Computed values

4H-SiC by DFT (LDA) → calculated band gap 2.18 eV; vs expt.: band gap = 3.26 eV (4H, below 5 K)